Simulation summary

In₂Te₃Se₂ in C2/m was studied in r2SCAN+rVV10, where its shear elastic modulus equals 18 GPa and its modulus of elasticity equals 42 GPa. Cu3RuO6 in R-3 was studied in r²SCAN, where its shear elastic modulus equals 71 GPa and its modulus of elasticity equals 186 GPa. Within r²SCAN, W5B4C3 in P-6m2 is found to have a shear elastic modulus of 289 GPa and a modulus of elasticity of 687 GPa. As₂TeS₂ in P2₁ was studied in r2SCAN+rVV10, where its shear elastic modulus equals 11 GPa and its modulus of elasticity equals 28 GPa.